Calculated properties

[r2SCAN molecular dynamics] reconstructed amorphous Si3N4 with NH2 and NH, plus 0.9 HCl per nm², recoil ejection of SiCl from the surface, entire SiCl fragment knocked perpendicularly away from the surface, initially held by 3 Si–N bonds with its Si atom 2.31 Å lower than the highest atom, lateral cell area 1.16 nm², 0 K (remark: not checked against measurements; a learned potential made the glass): estimated final outward KE of ejected Si following a recoil of 31.97 eV = 1.44 eV, residual outward E_trans of escaped SiCl (est., E_recoil = 42.04 eV) = 24.92 eV